First-principles data

Q: What does r2SCAN+rVV10 shifted to the HSE06 gap give for the strontium yttrium bromide SrYBr₅ (space group P2₁/m)?
A: The onset of direct absorption at 1 per μm is 4.22 eV, the theoretical onset above band gap is 0.07 eV, the onset of direct absorption at 10 per μm is 5.07 eV, the direct absorption at 589 nm is 0.00 per μm and the efficiency of an ideal solar cell 0.5 μm thick by direct absorption is 0.0 %.

Q: What does r2SCAN shifted to the HSE06 gap give for the strontium technetium hydride Sr₃TcH₇ (space group P6₃/mmc)?
A: The refractive index at 589 nm (across c) is 2.18 and the refractive index at 589 nm (along c) is 2.15.

Q: What does r2SCAN+U give for CuV₃(PO₄)₄ (space group Pm)?
A: The mean electron mass is 3.00 m_e.

Task: estimate the DFT-r2SCAN result for the iron aluminum silicide FeAl₃Si₂ (space group I4cm).
Answer: absorption of a small sphere in water (400 to 700 nm) 6.9 μm²/μm³ and absorption of a small sphere in water (700 to 1350 nm) 2.2 μm²/μm³

Task: estimate the DFT-HSE06 result for Ba₂Co(PO₄)₂ (space group P2₁/c).
Answer: sizes of the largest moments within atomic spheres (Co) 2.63 μB

Task: estimate the DFT-HSE06 result for the barium zinc ruthenium oxide Ba₆ZnRu₂O₁₂ (space group C2/m).
Answer: theoretical band gap 2.75 eV

Task: estimate the DFT-r2SCAN result for L12 Pd3Au (space group Pm-3m).
Answer: nearest neighbours (Pd–Au) 2.80 Å and nearest neighbours (Pd–Pd) 2.80 Å

Q: What does r2SCAN+U give for the sodium lithium manganese oxide Na₃LiMn₂O₆ (space group C2/m)?
A: The net moment is 0.00 μB/atom.